indium gallium oxide (amorphous, 1 In per 1 Ga), In atom (bonded to 6 O; 3.20 Å from the defect) at an O vacancy (charge +2; the missing O was bonded to 1 In and 2 Ga; nearest metals Ga at 1.8 Å, In at 2.3 Å, Ga at 2.7 Å, Ga at 2.8 Å and In at 3.2 Å)
functional: DFT (r2SCAN)
remark: such values missed their lab check, which had only other elements; a learned potential made the glass; includes a lasting rearrangement of the glass
quadrupole coupling constant C_Q of ¹¹⁵In: 157 MHz
η$_Q$: 0.75

amorphous InGaZnO4 of low density (4.75 g/cm³), In atom (with a share of the trapped electrons; neighbours O at 2.12, 2.17, 2.20 and 2.57 Å; nearest metal Ga at 2.95 Å; 1.68 Å from the defect) at an O vacancy (charge 0; the missing O was bonded to 1 In, 1 Ga and 1 Zn; nearest metals In at 1.7 Å, Ga at 1.7 Å, Zn at 2.4 Å, Ga at 3.0 Å and Zn at 3.7 Å)
functional: LAK on r²SCAN geometries
remark: such values missed their lab check, which had only other elements; a learned potential made the glass
quadrupole coupling constant C_Q of ¹¹⁵In: -257 MHz
η$_Q$: 0.33

non-crystalline In$_2$O$_3$, In atom (bonded to 6 O; to 5 O without the defect; 3.14 Å from the defect) at interstitial H (charge -1; as a hydroxyl; nearest metals In at 2.7 Å, In at 2.8 Å, In at 2.9 Å, In at 3.0 Å and In at 3.1 Å)
functional: DFT (r2SCAN)
remark: such values missed their lab check, which had only other elements; a learned potential made the glass; it may ionize in a larger cell; metals trap two of the electrons, and in HSE06 such forms are almost never as stable as charge +1
quadrupole coupling constant C_Q of ¹¹⁵In: -208 MHz
η$_Q$: 0.67

amorphous oxide with a metal composition of In:Ga:Zn = 2:1:1, In atom (bonded to 6 O; 2.67 Å from the defect) at interstitial H (charge +1; as a hydroxyl; nearest metals Ga at 2.3 Å, Zn at 2.5 Å, In at 2.7 Å, Ga at 2.7 Å and Zn at 2.8 Å)
functional: LAK on r²SCAN geometries
remark: such values missed their lab check, which had only other elements; a learned potential made the glass
quadrupole coupling constant C_Q of ¹¹⁵In: -162 MHz

indium gallium oxide (amorphous, 3 In per 1 Ga), In atom (bonded to 5 O; 3.08 Å from the defect) at interstitial H (charge -1; as H on metal; nearest metals In at 1.8 Å, In at 2.2 Å, In at 2.5 Å, In at 3.0 Å and In at 3.1 Å)
functional: HSE06 on r²SCAN geometries
remark: such values missed their lab check, which had only other elements; a learned potential made the glass; usually not the lowest form at this charge
quadrupole coupling constant C_Q of ¹¹⁵In: 218 MHz

amorphous oxide with a metal composition of In:Ga:Zn = 4:2:3, In atom (bonded to 5 O; 3.09 Å from the defect) at interstitial H (charge -1; as a hydroxyl; nearest metals Ga at 2.2 Å, Zn at 2.2 Å, Ga at 2.5 Å, Zn at 2.6 Å and In at 3.1 Å)
functional: DFT (r2SCAN)
remark: such values missed their lab check, which had only other elements; a learned potential made the glass; metals trap two of the electrons, and in HSE06 such forms are almost never as stable as charge +1; includes a lasting rearrangement of the glass
quadrupole coupling constant C_Q of ¹¹⁵In: 226 MHz
η$_Q$: 0.22

indium zinc oxide (amorphous, 1 In per 1 Zn), In atom (bonded to 5 O; to 6 O without the defect; 2.75 Å from the defect) at interstitial H (charge -1; as a hydroxyl; nearest metals Zn at 2.7 Å, In at 2.7 Å, In at 2.8 Å, Zn at 2.8 Å and In at 3.0 Å)
functional: LAK on r²SCAN geometries
remark: such values missed their lab check, which had only other elements; a learned potential made the glass; it may ionize in a larger cell; metals trap two of the electrons, and in HSE06 such forms are almost never as stable as charge +1; includes a lasting rearrangement of the glass
quadrupole coupling constant C_Q of ¹¹⁵In: -326 MHz

indium zinc oxide (amorphous, 1 In per 3 Zn), In atom (bonded to 5 O; 3.67 Å from the defect) at an O vacancy (charge +2; the missing O was bonded to 1 In and 3 Zn; nearest metals Zn at 2.0 Å, Zn at 2.3 Å, In at 2.6 Å, Zn at 2.7 Å and Zn at 3.3 Å)
functional: DFT (r2SCAN)
remark: such values missed their lab check, which had only other elements; a learned potential made the glass
quadrupole coupling constant C_Q of ¹¹⁵In: 217 MHz
η$_Q$: 0.60

amorphous In-Ga-Zn oxide (In:Ga:Zn = 3:1:1), In atom (bonded to 6 O at 2.08 to 2.31 Å), defect-free, quenched sample 4
functional: DFT (r2SCAN)
remark: such values missed their lab check, which had only other elements; a learned potential made the glass
quadrupole coupling constant C_Q of ¹¹⁵In: 200 MHz
η$_Q$: 0.32

amorphous oxide with a metal composition of In:Ga:Zn = 1:4:1, In atom (bonded to 5 O at 2.03 to 2.27 Å) (the higher in coupling of 2 such), defect-free, melt-quenched sample 2
functional: LAK on r²SCAN geometries
remark: such values missed their lab check, which had only other elements; a learned potential made the glass
quadrupole coupling constant C_Q of ¹¹⁵In: -264 MHz

amorphous In-Ga-Zn oxide (In:Ga:Zn = 2:2:1), In atom (bonded to 5 O; 3.40 Å from the defect) at interstitial H (charge -1; as H on metal; nearest metals In at 1.8 Å, Ga at 1.9 Å, Zn at 3.3 Å, In at 3.4 Å and In at 3.4 Å)
functional: HSE06 on r²SCAN geometries
remark: such values missed their lab check, which had only other elements; a learned potential made the glass; usually not the lowest form at this charge; includes a lasting rearrangement of the glass
quadrupole coupling constant C_Q of ¹¹⁵In: -100 MHz

amorphous oxide with a metal composition of In:Ga:Zn = 5:1:3, In atom (bonded to 4 O at 2.03 to 2.12 Å), defect-free, melt-quenched sample 2
functional: HSE06 on r²SCAN geometries
remark: such values missed their lab check, which had only other elements; a learned potential made the glass
quadrupole coupling constant C_Q of ¹¹⁵In: -287 MHz

indium gallium oxide (amorphous, 2 In per 1 Ga), In atom (neighbours O at 2.12, 2.16, 2.16, 2.19, 2.29 and 2.39 Å; nearest metal Ga at 3.13 Å; 2.61 Å from the defect) at interstitial H (charge +1; as a hydroxyl; nearest metals In at 2.4 Å, In at 2.6 Å, In at 2.7 Å, In at 2.7 Å and Ga at 2.9 Å)
functional: LAK on r²SCAN geometries
remark: such values missed their lab check, which had only other elements; a learned potential made the glass
quadrupole coupling constant C_Q of ¹¹⁵In: 230 MHz
η$_Q$: 0.51

amorphous oxide with a metal composition of In:Ga:Zn = 10:1:1, In atom (bonded to 5 O; 3.11 Å from the defect) at an O vacancy holding two H (charge 0; as two H on metals; the missing O was bonded to 2 In, 1 Ga and 1 Zn; nearest metals Ga at 2.2 Å, Zn at 2.2 Å, In at 2.2 Å, In at 2.3 Å and In at 3.6 Å)
functional: DFT (r2SCAN)
remark: such values missed their lab check, which had only other elements; a learned potential made the glass; the sign means little, as η is near 1
quadrupole coupling constant C_Q of ¹¹⁵In: -170 MHz
η$_Q$: 0.93

amorphous oxide with a metal composition of In:Ga:Zn = 1:3:6, In atom (bonded to 5 O; 2.89 Å from the defect) at interstitial H (charge +1; as a hydroxyl; nearest metals Ga at 2.4 Å, Zn at 2.4 Å, Ga at 2.6 Å, In at 2.9 Å and Ga at 3.1 Å)
functional: HSE06 on r²SCAN geometries
remark: such values missed their lab check, which had only other elements; a learned potential made the glass
quadrupole coupling constant C_Q of ¹¹⁵In: 182 MHz

amorphous In-Ga-Zn oxide (In:Ga:Zn = 2:1:2), In atom (bonded to 6 O at 2.08 to 2.37 Å), defect-free, quenched sample 3
functional: HSE06 on r²SCAN geometries
remark: such values missed their lab check, which had only other elements; a learned potential made the glass; the sign means little, as η is near 1
quadrupole coupling constant C_Q of ¹¹⁵In: 304 MHz